DFT results

Compound  Symmetry  System  Functional  Remark  Result  observed
Ca4PtAg  C2/c  +2.4% biaxial strain in the (001) plane, other dimensions held  vdW-DF  -  density of states within about 0.4 eV of the Fermi energy 0.645 states/eV per atom  -
Zr2W3TiC6  P4mm  +2% biaxial strain in the (100) plane, other dimensions held  r²SCAN  -  density of states within about 0.4 eV of the Fermi energy 0.372 states/eV per atom; E_strain 18.10 meV/atom; average in-plane stress (σ_xx + σ_yy)/2 (tensile > 0) 12.76 GPa  -
monoclinic La₄CoPdSn₈  #8  -  r²SCAN  -  density of states within about 0.4 eV of the Fermi energy 0.526 states/eV per atom  -
rhombohedral B₅Al₂As₃Sb₄  #160  -  r²SCAN  -  density of states within about 0.4 eV of the Fermi energy 0.179 states/eV per atom  -
Ga5Sb2AsTe3  Pmm2  on the lattice of Ga5Sb2AsSe3  GGA-PBEsol  -  density of states within about 0.4 eV of the Fermi energy 0.073 states/eV per atom  -
rhombohedral TiNb₃S₆Se₂  #166  -  r²SCAN  -  density of states within about 0.4 eV of the Fermi energy 0.488 states/eV per atom  -
trigonal NbMoSiC₃  #156  P3m1-ordered, unlike-pair fraction 14%  GGA-PBEsol  -  density of states within about 0.4 eV of the Fermi energy 0.358 states/eV per atom  -
monoclinic AlTa₂W₈  #12  -  HSE  -  density of states within about 0.4 eV of the Fermi energy 0.438 states/eV per atom  -
orthorhombic MgHfZnCd  #47  -  r²SCAN  -  density of states within about 0.4 eV of the Fermi energy 0.391 states/eV per atom  -
monoclinic Ca₂Sc₃Se₆  #12  -  HSE  -  density of states within about 0.4 eV of the Fermi energy 0.282 states/eV per atom  -
MgTi2O4  Cmcm  +3% biaxial strain in the (001) plane, other dimensions held  GGA-PBEsol  -  density of states within about 0.4 eV of the Fermi energy 0.463 states/eV per atom; E_strain 24.42 meV/atom; average in-plane stress (σ_xx + σ_yy)/2 (tensile > 0) 13.03 GPa  -
orthorhombic CuMnZrS₄  #74  -  mBEEF  -  density of states within about 0.4 eV of the Fermi energy 0.288 states/eV per atom; DOS spin polarization near E_F 90.62 %; maximum local spin moment 4.029 μB  -
orthorhombic Gd₂Ni₈SiGe  #71  -  HSE  -  density of states within about 0.4 eV of the Fermi energy 0.394 states/eV per atom; DOS spin polarization near E_F 5.37 %; maximum local spin moment 7.140 μB  -
La8P4Se2S  C2/m  -0.8% uniaxial strain along [010]  HSE  -  density of states within about 0.4 eV of the Fermi energy 0.421 states/eV per atom; E_strain 0.897 meV/atom; σ (uniaxial, tension positive) -1.267 GPa  -
tetragonal Mn₃Fe₂Ni  #139  -  r²SCAN  -  density of states within about 0.4 eV of the Fermi energy 0.642 states/eV per atom; DOS spin polarization near E_F 89.52 %; maximum local spin moment 3.423 μB  -
trigonal Y₃P₂Bi  #164  at 2 GPa  r²SCAN  -  density of states within about 0.4 eV of the Fermi energy 0.209 states/eV per atom  -
URh2Si2  Fmmm  -  r²SCAN  -  density of states within about 0.4 eV of the Fermi energy 0.628 states/eV per atom; maximum local spin moment 2.289 μB  URh2Si2 (ThCr2Si2 type, I4/mmm): ordered moment = 1.95 μB (for U)
tetragonal Sc₂Hf₅ZrN₈  #139  -2% equibiaxial strain in (110)  r²SCAN  -  density of states within about 0.4 eV of the Fermi energy 0.269 states/eV per atom; E_strain 20.46 meV/atom; average in-plane stress (σ_xx + σ_yy)/2 (tensile > 0) -14.70 GPa  -
orthorhombic UCo₂Ni₂In  #20  -  v2-sregTM  -  density of states within about 0.4 eV of the Fermi energy 1.099 states/eV per atom  -
monoclinic MgNb₅O₁₂  #5  -  SOGGA  -  density of states within about 0.4 eV of the Fermi energy 0.300 states/eV per atom  -
monoclinic In₃TiSn₂O₆  #15  -  BEEF-vdW  -  density of states within about 0.4 eV of the Fermi energy 0.218 states/eV per atom  -
monoclinic CrSbS₂  #12  -  GGA-PBEsol  doubtful: it relaxed to a cell whose proportions differ from the given one's by over 8%  density of states within about 0.4 eV of the Fermi energy 0.288 states/eV per atom; maximum local spin moment 2.622 μB  -
trigonal Hf₆NO  #143  -  GGA-PBEsol  -  density of states within about 0.4 eV of the Fermi energy 0.551 states/eV per atom; energy difference ΔE with respect to the R3̄ ordered configuration 1.684 meV/atom  -
tetragonal MnPt₉Au₂  #123  +1.5% biaxial strain in (100), no Poisson relaxation  GGA-PBEsol  -  density of states within about 0.4 eV of the Fermi energy 1.008 states/eV per atom; DOS spin polarization near E_F 7.15 %; maximum local spin moment 3.724 μB; average in-plane stress (σ_xx + σ_yy)/2 (tensile > 0) 7.374 GPa  -